Calculated properties

Formula, Case, Functional, Remark, Mean Bader charge before the modification (surface Sn bonded to 1 Cl of the added atoms) [e], Mean Bader charge after the modification (surface Sn bonded to 1 Cl of the added atoms) [e], Mean length of the intact back bonds to O before the modification (surface Sn bonded to 1 Cl of the added atoms) [Å], Mean length of the intact back bonds to O after the modification (surface Sn bonded to 1 Cl of the added atoms) [Å]
initially clean rutile SnO2(110) with 4.7 O atoms per nm² each replaced by 2 Cl atoms, 1.29 nm² cell, r2SCAN+rVV10, sensitive to the slab's thickness, 2.53, 2.52, 2.035, 2.086